DFT results

Hg2PCl2 in C2/m, monoclinic, Pb atom occupying a P lattice site, substitution level 1/6 by HSE06 => calculated widest gap near the Fermi level 1.173 eV, calculated gap between filled and empty levels 0.000 eV
RhPCl2, two-dimensional structure by LDA (remark: doubtful) => electron affinity 5.3 eV
TiCo4Ni in F-43m, cubic by r²SCAN (remark: doubtful) => density of states within about 0.4 eV of the Fermi level 1.072 states/eV per atom, spin polarisation near the Fermi level -61.80 %, largest spin moment on one atom 1.802 μB
Hf2Fe12P7 in P-6 by PBEsol => lattice constant a 8.731 Å, lattice constant c 3.537 Å
Y2Fe3Si in P63/mmc, Gd substituting for Y, 1 in 12 by TM => density of states within about 0.4 eV of the Fermi level 0.838 states/eV per atom, spin polarisation near the Fermi level -26.36 %, net spin moment of the cell 32.86 μB, largest spin moment on one atom 6.667 μB
CaCuSn in P4/nmm, tetragonal, (100) facet, 6.7 Å slab by r²SCAN => surface energy 0.9 J/m2
Rb2CuAuI4Br2 in Fmmm, orthorhombic by r²SCAN => hole mass (harmonic mean over directions) 0.285 m_e
HfTi3Pd2 in P4mm, tetragonal, neutral Pd vacancy (8-fold site), 24-atom cell, μi = μi(pure element) by HSE06 (remark: doubtful: it includes the strain energy of another functional's geometry) => formation energy 2.8 eV
Sc2Rh5CuB2 in P4/mbm, tetragonal, C atom occupying a B lattice site, substitution level 1/8 by PBEsol => density of states within about 0.4 eV of the Fermi level 0.481 states/eV per atom
MgTl2SiTeSe3 in Cm, monoclinic by r²SCAN => hole mass (harmonic mean over directions) 0.593 m_e, shear modulus (Hill average) 10.61 GPa, Young's modulus (Hill average) 27.55 GPa, energy of mixing from MgTl2SiTe4 and MgTl2SiSe4 in the I-42m structure 5.827 meV/atom, Poisson's ratio (Hill average) 0.299, longitudinal speed of sound in a polycrystal 2.489 km/s
Ir3Ni in P4/mmm, tetragonal, neutral Ir vacancy (next to 12 Ir), in the iridium-rich limit, using a cell of 32 atoms by HSE06 (remark: doubtful: it includes the strain energy of another functional's geometry) => formation energy 2.6 eV
Pt3SnSeS7 in P1 by r2SCAN+D3(BJ)-ATM => calculated widest gap near the Fermi level 0.910 eV, calculated gap between filled and empty levels 0.910 eV
Ga3AlP3Sb in P3m1, trigonal, Ge atom occupying a Ga lattice site (site 2 of 6), substitution level 1/18 by OFR2 (remark: doubtful: it includes the strain energy of another functional's geometry) => substitution energy 1.2 eV
stannite Cu2CdSiTe4 in I-42m, Ru substituting for Cd, 1 in 4 by DD-r2SCANH (remark: doubtful) => net spin moment of the cell 2 μB, largest spin moment on one atom 1.210 μB
NbMo7 in R-3m, rhombohedral, Sc atom occupying a Nb lattice site, substitution level 1/4 by PBEsol => density of states within about 0.4 eV of the Fermi level 0.536 states/eV per atom
La2ZnGa3Al4 in P-4m2, tetragonal, Hg atom occupying a Ga lattice site (5-fold site), substitution level 1/12 by r²SCAN => lattice constant a 4.368 Å, lattice constant c 10.71 Å, mean distance from the doped site to its 5 nearest neighbours 2.656 Å, change in volume per atom 0.617 %
CdZn7SeTe7 in Pm, neutral Te vacancy (site 3 of 7), 32-atom cell, from the pure elements by PBEsol => formation energy 3.1 eV
BaNb7O9 in P4/mmm, tetragonal, Ag atom occupying a Nb lattice site (site 3 of 3), with 14.3% silver by optB88-vdW => density of states within about 0.4 eV of the Fermi level 0.306 states/eV per atom
Nb2Cr3Si in R-3m, neutral Cr-on-Si antisite, 24-atom cell by PBEsol => density of states within about 0.4 eV of the Fermi level 0.792 states/eV per atom
In5AlN5As in P1, triclinic, neutral O interstitial, supercell of 24 atoms by r2SCAN+D3(BJ) => density of states within about 0.4 eV of the Fermi level 0.056 states/eV per atom
Zn2CdBeS2Te2 in Pm by HSE06 => calculated band gap 1.6 eV
TiCo2NiSi2 in Pmn21, (100) surface, 5.4 Å film by HISS => work function 4.6 eV
Heusler GdCu2In by N12 (remark: doubtful: it includes the strain energy of another functional's geometry) => formation energy -0.3 eV/atom
RhSn2 in Fm-3m, cubic by PBEsol => formation energy -0.4 eV/atom
Ag8Sb in I4/mmm, tetragonal by HSE06 => calculated band gap 0.0 eV
Ti4AlSb in C2/m, monoclinic by HSE06 => calculated band gap 0.0 eV
IrNi2Zn4 in I4/mmm, tetragonal by TPSS => density of states within about 0.4 eV of the Fermi level 0.368 states/eV per atom
Cu3Zn in Pm-3m, (111) surface, 6.3 Å film by MACE-MPA-0 (machine-learned potential) => surface energy 1.1 J/m2
Ti8Al2CN5 in P-3m1, trigonal by PBEsol => formation energy -1.5 eV/atom
Al2PAs in P-6m2, Si substituting for As, 1 in 9 by r²SCAN => density of states within about 0.4 eV of the Fermi level 0.204 states/eV per atom
CdZn2O3 in P21, neutral O interstitial, 24-atom cell, from the pure elements by HSE06 (remark: doubtful: it includes the strain energy of another functional's geometry) => formation energy 1.8 eV
RuCo5Ni in R3m, rhombohedral, (11-20) facet, 6.3 Å slab by PBEsol => work function 4.6 eV